First-principles data

Crystal, Symmetry, Case, experiment, Theory, Remark, Magnetic moment [μB per atom]
Ti3RuCu4, P4/mmm, -, -, DFT (PBEsol), -, 0.0
Mn2FeAl3, P4/mmm, -, -, DFT (r2SCAN), -, 1.0
AuNi3, Pm-3m, -, "Ni0.75Au0.25 (alloy, Fm-3m): saturation moment per atom = 0.32 μB (quenched solid solution, from saturation magnetisation extrapolated to 0 K)", DFT (PBEsol), -, 0.4
Ir2MnGa, P4/mmm, on the lattice of Ir2ZnGa, -, optB86b-vdW, -, 1.0
FeNi2ZnN, P4/mmm, -, -, DFT-LDA, -, 0.3
DyRuAsO, P4/nmm, at the lattice parameters of LaRuAsO, -, DFT (PBEsol), -, 1.2
VPbO2, R-3m, under uniaxial strain of +1% in the [1-100] direction, -, MS-B86bl, -, 0.5
Fe2CoPtNi2, P4mm, -2.4% isotropic strain within the (110) plane, -, DFT (PBEsol), -, 1.4
Fe4Al3, I4/mmm, "+4.5% uniaxial strain along [001], other dimensions held", -, v2-sregTM, -, 1.3
TiCrSn2O8, Immm, -, -, SCAN, -, 0.2
MnFe2Pt3, P4/mmm, -, -, DFT (PBEsol), not the ground state, 1.8
α-bismuth ferrite, -, -2% isotropic strain within the (10-10) plane, "BiFeO3 (perovskite): saturation moment per atom = 0.01 μB (in a saturating field, 5 K, weak ferromagnetism of canted antiferromagnet, epitaxial film, SQUID magnetometry)", DSH, -, 0.0